DFT results

NbTaSi₂C₄ in P3m1 by r²SCAN => D(E) averaged from about 0.2 eV below to about 0.2 eV above EF 0.348 states/eV per atom
MgTaRh₂ in I4/mmm by GGA-PBEsol => direction-averaged ρλ 15.13 10⁻¹⁶ Ω m², resistivity–mean free path product in the basal plane 63.77 10⁻¹⁶ Ω m², ρ0λ along c 5.991 10⁻¹⁶ Ω m², ν (Hill average) 0.329, aggregate compressional wave velocity VP 5.231 km/s, isotropic aggregate VS 2.638 km/s